| compound | space group | case | method | remark | formation energy [eV] |
|---|---|---|---|---|---|
| K4BePAs | R3m | neutral As vacancy, 28-atom cell, from the pure elements | MACE-MPA-0 (machine-learned potential) | - | 3.21 |
| ordered In0.25Ga0.75S | P3m1 | neutral S monovacancy (site 4 of 4), pure-element reservoirs, 32-atom supercell | PET-OMat-S+D3(BJ) (machine-learned potential) | - | 3.21 |
| LiTa2S4 | - | neutral S monovacancy (6-fold site) in a sheet, pure-element reservoirs, 28-atom supercell | PET-MAD-S 1.6 (machine-learned potential) | - | 4.39 |
| Na6Cl5Br | C2/m | neutral Br-on-Cl antisite (site 1 of 3), 36-atom cell, from the pure elements | PBE+D4 | doubtful: it includes the strain energy of another functional's geometry | 0.42 |
| ordered NaCl0.5Br0.5 | R-3m | neutral Na monovacancy, pure-element reservoirs, 28-atom supercell | PET-OMat-S+D3(BJ) (machine-learned potential) | - | 4.06 |
| ZrSnS3Se | P3m1 | neutral Se vacancy, 24-atom cell, from the pure elements | PET-OMat-S+D3(BJ) (machine-learned potential) | - | 3.15 |
| TiNbCN | R3m | neutral C on the N site, pure-element reservoirs, 28-atom supercell | GGA-PBEsol | doubtful: it includes the strain energy of another functional's geometry | 1.55 |
| K | Fm-3m | neutral H interstitial, 27-atom cell, from the pure elements | GGA-PBEsol | - | -0.03 |